Computed values

At the LDA level, the (100) surface of Sc2AlSi2 (P4/mbm) (16.4 Å film) shows an electron work function of 3.74 eV.

At the HSE06 level, substitutional Co on the Pd site (Co$_{Pd}$) in CaPdSi (P2$_{1}$/c) (site fraction 1/8) shows a substitution energy E$_{sub}$ of 1.97 eV.

According to r²SCAN, Cr substituting for Fe in BaLa2FeS5 (I4/mcm) (1 in 4) has a lattice parameter a of 8.000 Å, a lattice parameter c of 13.67 Å, a mean dopant-site bond length (CN = 4) of 2.309 Å and a change in average atomic volume of 0.841 %.

According to SCAN+rVV10, In$_{2}$Ga$_{3}$BAs$_{6}$ (Pm) has a threshold energy for strong absorption (10 per micrometer) of 1.785 eV, a R at 589 nm of 39.60 %, an index of refraction at 589 nm of 4.169, a k (589 nm) of 0.944, an index of refraction at 193 nm of 1.317 and a k (193 nm) of 2.593.

At the WC level, a VMo$_{4}$(001) slab (C2/m) (5.3 Å thick film) (remark: doubtful: it includes the strain energy of another functional's geometry) shows a surface energy σ of 3.36 J/m^2.

According to PBEsol, EuCa$_{2}$Sn$_{4}$ (Immm) has a mean atomic volume of 29.6 Å³/atom.

According to HSE12s, a CdZnS$_{2}$(110) slab (I-42d) (4.0 Å thick film) has an ionization potential of 6.84 eV.

At the PBEsol level, substitutional Au on the Nb site (Au$_{Nb}$) in cubic triniobium tin (site fraction 1/24) shows a substitution energy E$_{sub}$ of -0.17 eV.

At the r2SCAN+D4 level, substitutional Sb on the Se site (Sb$_{Se}$) (14-fold site) in La$_{4}$N$_{2}$Se$_{3}$ (C2/c) (site fraction 1/12) (remark: doubtful: it includes the strain energy of another functional's geometry) shows a substitution energy E$_{sub}$ of 3.54 eV.

At the PBEsol level, InGa$_{3}$ (P4mm) shows a DOS within ~0.4 eV of E$_{F}$ of 0.385 states/eV per atom.

At the PBEsol level, a (100)-oriented surface of silver copper tin selenide Ag2CuSnSe4 (I-4, No. 82) (5.9 Å thick layer) shows a surface energy σ of 0.45 J/m^2.

According to r²SCAN, a corundum-type vanadium(III) oxide(10-11) slab (7.9 Å thick film) (remark: doubtful) has a DOS within ~0.2 eV of E$_{F}$ of 0.432 states/eV per atom, a spin polarisation near the Fermi level of 51.83 % and a highest spin magnetic moment among all atomic sites of 1.736 μ_B.

At the PBEsol level, an Y$_{3}$GaSe$_{2}$(010) slab (Immm) (14.4 Å thick film) shows a surface energy σ of 0.76 J/m^2.

At the r²SCAN level, a neutral vacant Ga site (Va$_{Ga}$) in InGaAs$_{2}$ (P-4m2) (32-site supercell, all Δμ = 0 relative to the elemental phases) shows an E$_{f}$ of 3.62 eV.

According to LDA, W substituting for Se (site 1 of 2) in gamma-GaSe (R3m) (1 in 14) has a total spin magnetic moment of the cell of 2 μ_B and a highest spin magnetic moment among all atomic sites of 1.719 μ_B.

At the PBEsol level, a neutral Bi-on-Ag antisite (site 2 of 2) in LiAg2BiCl6 (R3) (30-atom cell, from the pure elements) shows an E$_{f}$ of 0.64 eV.

According to MACE-MPA-0 (machine-learned potential), Pt$_{6}$Al$_{8}$Si (R-3) has a B$_{0}$ of 163 GPa.

According to GW (G₀W₀@r2SCAN), the (110) surface of Sr2OsH6 (Fm-3m) (8.0 Å film) has a calculated direct band gap of 3.093 eV.

According to PBEsol, a SrRh$_{2}$Ga$_{2}$(100) slab (P4/nmm) (4.3 Å thick film) has an electron work function of 3.20 eV.

According to r²SCAN, a neutral vacant Rb site (Va$_{Rb}$) in Rb$_{2}$NaP (P6$_{3}$/mmc) (calculated in a cell of 32 atoms) has a calculated widest DOS gap near the Fermi level E$_{F}$ of 0.621 eV and a calculated highest occupied to lowest unoccupied eigenvalue gap of 0.000 eV.

At the r²SCAN level, a MgLaPd(10-10) slab (P-62m) (13.2 Å thick film) shows a mean NN distance of 2.871 Å, an extent of the slab's atomic coordinates along the surface normal of 11.97 Å and a shortest nearest-neighbor distance of 2.699 Å.

At the PBEsol level, CaLa$_{2}$SbN (P4/mmm) shows a DOS within ~0.4 eV of E$_{F}$ of 0.660 states/eV per atom.

According to PBEsol, a Ti$_{3}$GeC(110) slab (Cmcm) (6.0 Å thick film) has a DOS within ~0.2 eV of E$_{F}$ of 0.941 states/eV per atom.

According to vdW-DF, orthorhombic ruthenium diboride has a DOS within ~0.4 eV of E$_{F}$ of 0.252 states/eV per atom.

According to PBEsol, a Mg$_{4}$Rh$_{5}$Ge(110) slab (P4/mmm) (6.5 Å thick film) has a calculated band gap of 0.00 eV.

According to r2SCAN+D3(BJ), Br2Ca2FH (No. 115) has a stiffness matrix element C44 of 22.11 GPa, a polycrystalline Poisson's ratio ν (Hill average) of 0.210, a longitudinal wave speed c$_{L}$ in a polycrystal of 4.013 km/s, a shear sound speed (polycrystalline) of 2.430 km/s and a Θ$_{D}$ (elastic) of 296.7 K.

At the HSE06 level, Al substituting for Ga in Ti5Ru4Ga (P4/mmm) (1 in 4) shows a substitution energy E$_{sub}$ of 0.12 eV.

According to HISS, a neutral interstitial C atom (C$_{i}$) in MgNi$_{2}$Al (Fm-3m) (calculated in a cell of 32 atoms) has a DOS within ~0.4 eV of E$_{F}$ of 0.287 states/eV per atom.

At the MACE-MPA-0 (machine-learned potential) level, Au substituting for Ag in LaPd4Ag2 (I4/mmm) (1 in 8) shows a substitution energy E$_{sub}$ of -0.31 eV.

According to HSE06, Rh$_{2}$PdSi$_{2}$ (P4/mbm) (remark: doubtful: it includes the strain energy of another functional's geometry) has a formation energy from the elements of -0.94 eV per atom.

According to BEEF-vdW, the (10-10) surface of La3PdSn3Ge2 (P-62m) (6.6 Å film) has a DOS within ~0.2 eV of E$_{F}$ of 0.632 states/eV per atom.

According to OFR2, a neutral Pd-on-Pt antisite in MgZrPtPd (F-43m) (32-atom cell) has a DOS within ~0.4 eV of E$_{F}$ of 0.602 states/eV per atom.